{"formula": "SrSnSiO5", "sg": "C2/c, no. 15", "case": "(130) surface plane, 2 O termination above O, from the bulk band edges", "xc": "hybrid DFT (HSE06)", "E_vac − E_VBM [eV]": 7.87}
{"formula": "CuScHfS4", "sg": "Imma, no. 74", "case": "Cu-site vacancy, in the growth regime where the defect forms most readily", "xc": "r²SCAN with HSE06 band edges", "formation energy ΔE_f with the Fermi level at the center of the bandgap [eV]": 0.29}
{"formula": "Ga3AlN4", "sg": "P-43m", "case": "interstitial H, in the growth that favours it most", "xc": "r²SCAN with HSE06 band edges", "formation energy ΔE_f with the Fermi level at the center of the bandgap [eV]": 1.87}
{"formula": "Ca0.9Sr0.1WO4", "sg": "I41/a, no. 88", "case": "random-alloy phase", "xc": "hybrid DFT (HSE06)", "bandgap calculated with spin–orbit coupling (SOC) [eV]": 5.70, "calculated bowing constant of the band gap [eV]": 0.07}
{"formula": "C6H8MnO4", "sg": "C2/c, no. 15", "case": "(11-1) surface plane, H termination above H and MnHO", "xc": "r²SCAN+rVV10", "outward relaxation of surface H atoms relative to the slab center [angstrom]": 0.17}
{"formula": "CaSnIrO6", "sg": "P-31c, no. 163", "case": "(0001) surface plane, a half-occupied layer of Ca termination above 3 O", "xc": "DFT (r2SCAN)", "local magnetic moment of the topmost Ir atoms [μB]": 1.04}
{"formula": "SrPb3I8", "sg": "R-3m, no. 166", "xc": "r²SCAN+rVV10", "E_exf per unit area [meV/Å^2]": 10.6, "exfoliation energy per atom [meV per atom]": 65, "ionisation energy I of the free-standing layer [eV]": 6.72}
{"formula": "SrHfPt", "sg": "P4/nmm, no. 129", "case": "(103) surface plane, Sr termination above Pt (out of HfPt), Hf (out of HfPt) and Sr", "xc": "DFT (r2SCAN)", "surface energy γ [J/m^2]": 0.92}